{"compound": "Pt7MgSi2", "space_group": "I4/mmm", "method": "r2SCAN meta-GGA", "ħω_p (intraband, unscreened) [eV]": 4.09, "lowest unscreened intraband plasma energy over electric-field directions [eV]": 3.89, "lowest plasmon energy [eV]": 20.37, "Q_LSP (−ε′/ε″) at 633 nm": 0.12, "solar absorptivity of the opaque material [%]": 37, "visible light transmittance of a 10 nm film [%]": 18}